Mg at the Σ5 (310)[001] symmetric tilt grain boundary in bcc W, substituting for W, 6.3 solute atoms per nm² / LAK + Landauer transport (remark: the same calculation in r2SCAN missed its lab check on pure metals' clean boundaries; the solute changed the boundary's structure; may not be converged) / solute-induced increase in specific grain boundary resistance: 1.75 fΩ m² / resistance–area product (RA): 3.03 fΩ m² / mean reflection coefficient for electrons: 69.9 % / Landauer conductance per unit area: 0.2306 ×10¹⁵ S/m²
Sn at the Σ9 (114)[1-10] symmetric tilt grain boundary in fcc Rh, substituting for Rh, 3.26 solute atoms per nm² / PBEsol + Landauer transport (remark: the same calculation in r2SCAN missed its lab check on pure metals' clean boundaries; may not be converged) / solute-induced increase in specific grain boundary resistance: 0.183 fΩ m² / resistance–area product (RA): 0.602 fΩ m² / mean reflection coefficient for electrons: 58.7 % / Landauer conductance per unit area: 0.9743 ×10¹⁵ S/m²
Ni impurity in a Σ5(001) twist boundary of FCC Cu, sitting substitutionally on Cu positions, solute excess counted as 3.13 solute atoms per nm² / PBEsol + Landauer transport (remark: the same calculation in r2SCAN missed its lab check on pure metals' clean boundaries; the solute hardly binds there; the solute's site lies off the boundary plane; may not be converged) / solute-induced increase in specific grain boundary resistance: 0.039 fΩ m² / resistance–area product (RA): 0.199 fΩ m² / mean reflection coefficient for electrons: 18.1 % / Landauer conductance per unit area: 0.9091 ×10¹⁵ S/m²
ruthenium at a Σ7 (321)[-111] symmetrical tilt grain boundary in face-centered cubic iridium, sitting substitutionally on Ir positions, solute excess counted as 1.21 solute atoms per nm² / PBEsol with spin–orbit coupling + Landauer transport (remark: the same calculation in r2SCAN missed its lab check on pure metals' clean boundaries; the solute hardly binds there; the solute's site lies off the boundary plane; may not be converged) / solute-induced increase in specific grain boundary resistance: 0.018 fΩ m² / resistance–area product (RA): 0.761 fΩ m² / mean reflection coefficient for electrons: 59.3 % / Landauer conductance per unit area: 0.7787 ×10¹⁵ S/m²
Zn at the Σ13(431)[-111] symmetric tilt GB in bcc Mo, sitting substitutionally on Mo positions, solute excess counted as 0.99 solute atoms per nm² / r²SCAN + Landauer transport (remark: this method missed its lab check on pure metals' clean boundaries; may not be converged) / solute-induced increase in specific grain boundary resistance: 0.069 fΩ m² / resistance–area product (RA): 0.879 fΩ m² / mean reflection coefficient for electrons: 51.0 % / Landauer conductance per unit area: 0.5804 ×10¹⁵ S/m²